Calculated properties

LuScSe2 (R3m)
functional: optB86b-vdW
near-Fermi-level density of states (DOS, window half-width ≈ 0.2 eV): 0.381 states/eV per atom
average vF: 3.052 10⁵ m/s